Computed values

* H interstitial in amorphous InGaZnO4 (cooling rate 270 K/ps), model 5 (168 atoms/cell): DD-PBE0 + transition-state theory with r2SCAN prefactors (remark: a learned potential made the glass; the activation energy is too high, to judge by measurements) log10 of the defect diffusion coefficient in cm²/s for charge state +1 at 100 °C -14.0, log10 of the defect diffusion coefficient in cm²/s for charge state +1 at 200 °C -11.5, log10 of the defect diffusion coefficient in cm²/s for charge state +1 at 300 °C -9.9, log10 of the defect diffusion coefficient in cm²/s for charge state +1 at 400 °C -8.7
* interstitial H in amorphous In-Hf-Zn oxide (In:Hf:Zn = 3:1:2), 145-atom sample no. 1: HSE06 + transition-state theory with r2SCAN prefactors (remark: a learned potential made the glass; the activation energy is too high, to judge by measurements on In-Ga-Zn oxides) log D (base 10, D in cm²/s) at 100 °C with EF pinned at the CBM and trapping in the -1 charge state -17.0, log D (base 10, D in cm²/s) at 200 °C with EF pinned at the CBM and trapping in the -1 charge state -13.8, log D (base 10, D in cm²/s) at 300 °C with EF pinned at the CBM and trapping in the -1 charge state -11.7, log D (base 10, D in cm²/s) at 400 °C with EF pinned at the CBM and trapping in the -1 charge state -10.3